With DFT-r2SCAN, we obtain for cubic CoH₇Hf (F4̄3m, no. 216) an enthalpy of formation of -0.04 eV atom⁻¹.

Experimentally, As2S3 (phase not stated) has a smallest direct gap of 2.9 eV (single crystal, optical absorption and reflectivity). With DFT-HSE06, we obtain for monoclinic As₂S₃ (C2, no. 5) a theoretical min. direct gap of 2.34 eV.

With DFT-HSE06, we obtain for hexagonal BiHgK (P6₃/mmc, no. 194) a V/N of 37.9 Å3/atom.

With DFT-HSE06, we obtain for monoclinic Li₃NbO₄ (P2/c, no. 13) a theoretical E_gap of 5.58 eV.

With r2SCAN+rVV10, we obtain for monoclinic BiCsInSb (Pc, no. 7) an enthalpy of formation of -0.40 eV atom⁻¹.

With DFT-r2SCAN, we obtain for orthorhombic Ir₃Si₄V₉ (Pmm2, no. 25) an energy above the convex hull of competing phases of 54 meV atom⁻¹ and a N(E_F) of 0.57 per eV per atom.

Calculations on orthorhombic Sb₂Sn₂TiZr₄ (C222₁, no. 20) with DFT-r2SCAN yield a mass per unit volume of 7.58 g/cc, an energy above the convex hull of competing phases of 29 meV atom⁻¹, an atomisation energy per atom of 5.00 eV atom⁻¹ and a N(E_F) of 0.33 per eV per atom.

Calculations on Sr2NiO2Cl2 (I4/mmm) with DFT-HSE06 yield a theoretical E_gap of 3.53 eV.

With DFT-PBE, we obtain for hexagonal BPt₂Tm (P6₂22, no. 180) a mass per unit volume of 14.65 g/cc, an energy above the convex hull of competing phases of -70 meV atom⁻¹ and a N(E_F) of 0.21 per eV per atom.

Calculations on monoclinic CdNa₂O₂ (C2, no. 5) with DFT-r2SCAN yield a V/N of 14.2 Å3/atom.

With DFT-r2SCAN, we obtain for monoclinic Cl₃Cs₂I₃Th (P2₁, no. 4) an enthalpy of formation of -2.06 eV atom⁻¹.

Calculations on monoclinic GeO₆Ti₂ (C2, no. 5) with DFT-HSE06 yield a V/N of 11.0 Å3/atom.

In experiments on MgMn2O4 (phase not stated), the saturation moment per atom is 0.029 μB (4.2 K, approximate). With DFT-PBE, we obtain for MgMn2O4 (I41/amd) a largest atomic magnetic moment of 3.10 μ_B, a saturation magnetization of 0.00 T and an energy of the lowest non-ferromagnetic order relative to the ferromagnetic state of -112 meV per magnetic atom.

Calculations on tetragonal CuO₆RhSr₂ (I4/m, no. 87) with DFT-r2SCAN yield a V/N of 12.0 Å3/atom.

With DFT-r2SCAN, we obtain for tetragonal Pt₄SbSe₃ (P4̄2m, no. 111) an enthalpy of formation of -0.23 eV atom⁻¹.

Calculations on Li2Cu3S3 (P-6m2) with DFT-r2SCAN yield a V/N of 16.3 Å3/atom.